{"formula": "Zn2Ca", "sg": "Fd-3m", "xc": "LDA (VWN)", "electronic DOS in a window of about ±0.2 eV centered on the Fermi energy [states/eV per atom]": 0.559}
{"formula": "ZnScAl2", "sg": "F-43m", "xc": "DFT-HSE06", "electronic DOS in a window of about ±0.2 eV centered on the Fermi energy [states/eV per atom]": 0.576}
{"formula": "L13 CuPt3", "xc": "rSCAN", "electronic DOS in a window of about ±0.2 eV centered on the Fermi energy [states/eV per atom]": 0.790, "average Fermi velocity [10⁵ m/s]": 5.221}
{"formula": "AgPdSc", "sg": "Cmcm", "xc": "BEEF-vdW", "electronic DOS in a window of about ±0.2 eV centered on the Fermi energy [states/eV per atom]": 0.523}
{"formula": "AuAgMg2Ba", "sg": "I4mm", "xc": "vdW-DF", "electronic DOS in a window of about ±0.2 eV centered on the Fermi energy [states/eV per atom]": 0.486}
{"formula": "half-Heusler MgCuSb", "sg": "F-43m", "xc": "DFT-HSE06", "electronic DOS in a window of about ±0.2 eV centered on the Fermi energy [states/eV per atom]": 0.091}
{"formula": "B2 GaCo", "sg": "Pm-3m", "case": "+1% biaxial strain in the (111) plane", "xc": "LAK", "electronic DOS in a window of about ±0.2 eV centered on the Fermi energy [states/eV per atom]": 0.599, "average Fermi velocity [10⁵ m/s]": 2.379, "strain energy per atom [meV/atom]": 2.881, "average in-plane stress (σ_xx + σ_yy)/2 (tensile > 0) [GPa]": 3.273}
{"formula": "Ti2CGe", "sg": "R3m", "xc": "DFT-PBEsol", "electronic DOS in a window of about ±0.2 eV centered on the Fermi energy [states/eV per atom]": 0.449, "average Fermi velocity [10⁵ m/s]": 4.412, "unscreened plasma energy averaged over polarisation directions [eV]": 4.732, "basal-plane Drude plasma energy ħω_p [eV]": 5.293, "Drude ħω_p (c-axis component) [eV]": 3.340, "direction-averaged ρλ [10⁻¹⁶ Ω m²]": 11.92}
{"formula": "PbCoFeTa", "sg": "F-43m", "xc": "DFT-PBEsol", "electronic DOS in a window of about ±0.2 eV centered on the Fermi energy [states/eV per atom]": 0.309, "average Fermi velocity [10⁵ m/s]": 3.150, "spin polarization near the Fermi level [%]": 78.24, "Hill shear modulus [GPa]": 68.28, "Young's modulus (Voigt–Reuss–Hill average) [GPa]": 183.6, "c11 [GPa]": 263.1}
{"formula": "Ni2LaP2", "sg": "I4/mmm", "case": "at 6 GPa", "xc": "vdW-DF2", "electronic DOS in a window of about ±0.2 eV centered on the Fermi energy [states/eV per atom]": 0.447}
{"formula": "Mo2Hf3TiC3", "sg": "P3m1", "xc": "DFT (LDA)", "electronic DOS in a window of about ±0.2 eV centered on the Fermi energy [states/eV per atom]": 0.981}
{"formula": "LiCaRuGa3", "sg": "R3m", "case": "+1.5% biaxial strain in the (0001) plane", "xc": "DFT-HSE06", "electronic DOS in a window of about ±0.2 eV centered on the Fermi energy [states/eV per atom]": 0.478, "strain energy per atom [meV/atom]": 3.517, "average in-plane stress (σ_xx + σ_yy)/2 (tensile > 0) [GPa]": 2.027}
{"formula": "Ru3Ta", "sg": "Pm-3m", "xc": "DFT-r2SCAN", "electronic DOS in a window of about ±0.2 eV centered on the Fermi energy [states/eV per atom]": 1.049, "average Fermi velocity [10⁵ m/s]": 5.102, "unscreened plasma energy averaged over polarisation directions [eV]": 7.973, "direction-averaged ρλ [10⁻¹⁶ Ω m²]": 4.970}
{"formula": "CaZn2GaAl", "sg": "Imm2", "xc": "HSE12+SOC", "electronic DOS in a window of about ±0.2 eV centered on the Fermi energy [states/eV per atom]": 0.290}
{"formula": "GaZn2SrSi", "sg": "I4mm", "xc": "DFT-PBEsol", "electronic DOS in a window of about ±0.2 eV centered on the Fermi energy [states/eV per atom]": 0.239}
{"formula": "IrRh7", "sg": "Fm-3m", "xc": "DFT-r2SCAN", "electronic DOS in a window of about ±0.2 eV centered on the Fermi energy [states/eV per atom]": 1.258}
{"formula": "Ga2Ni4HfY", "sg": "P-6m2", "xc": "DFT-PBEsol", "electronic DOS in a window of about ±0.2 eV centered on the Fermi energy [states/eV per atom]": 0.648, "Hill shear modulus [GPa]": 55.68, "Young's modulus (Voigt–Reuss–Hill average) [GPa]": 146.9, "c11 [GPa]": 236.2, "c12 [GPa]": 117.8, "c13 [GPa]": 86.31}
{"formula": "LaZn2Al2", "sg": "I4/mmm", "xc": "r2SCAN-L", "electronic DOS in a window of about ±0.2 eV centered on the Fermi energy [states/eV per atom]": 0.301}
{"formula": "ordered Ge0.5Si2.5C", "sg": "Pmm2", "xc": "DFT (LDA)", "electronic DOS in a window of about ±0.2 eV centered on the Fermi energy [states/eV per atom]": 0.117}
{"formula": "RuGe", "sg": "P6/mmm", "xc": "DFT-HSE06", "electronic DOS in a window of about ±0.2 eV centered on the Fermi energy [states/eV per atom]": 0.743}
{"formula": "ZrLaB4", "sg": "P6/mmm", "xc": "LAK", "electronic DOS in a window of about ±0.2 eV centered on the Fermi energy [states/eV per atom]": 0.267}
{"formula": "SnGe4C", "sg": "I-4m2", "case": "at 3 GPa", "xc": "SOGGA", "electronic DOS in a window of about ±0.2 eV centered on the Fermi energy [states/eV per atom]": 0.250}
{"formula": "TaZrCo4Si4", "sg": "Cmmm", "xc": "DFT-r2SCAN", "electronic DOS in a window of about ±0.2 eV centered on the Fermi energy [states/eV per atom]": 0.405}
{"formula": "PtRhW", "sg": "Imm2", "xc": "DFT-r2SCAN", "electronic DOS in a window of about ±0.2 eV centered on the Fermi energy [states/eV per atom]": 0.553, "average Fermi velocity [10⁵ m/s]": 6.089, "unscreened plasma energy averaged over polarisation directions [eV]": 6.483, "direction-averaged ρλ [10⁻¹⁶ Ω m²]": 8.202}